[r2SCAN+rVV10] C18H12Fe2O7S (space group P-1, triclinic): mean net atomic charge of Fe from Bader analysis = 0.84 e, mean net atomic charge of H from Bader analysis = 0.07 e, mean net atomic charge of C from Bader analysis = 0.33 e, mean net atomic charge of O from Bader analysis = -1.19 e, mean net atomic charge of S from Bader analysis = -0.22 e
[r2SCAN] PdPuO4 (space group P21/c): magnetic moment per atom = 0.00 μB/atom
[r2SCAN] Ni9RuGa2 (space group P4/mmm, tetragonal): reflectance (λ = 450 nm) = 63 %, reflectance (λ = 550 nm) = 68 %, reflectance (λ = 633 nm) = 70 %, reflectance (λ = 650 nm) = 70 %
[r2SCAN] α-Bi2O3 (space group P21/c, monoclinic): electron DOS mass m_de = 1.4 mₑ, N_C (300 K) = 4e+19 cm^-3, energy offset of the second conduction band from the first = 0.10 eV, effective mass of a hole (m*_h) = 1.3 mₑ, hole DOS mass m_dh = 2.1 mₑ, effective DOS N_v (T = 300 K) = 7.5e+19 cm^-3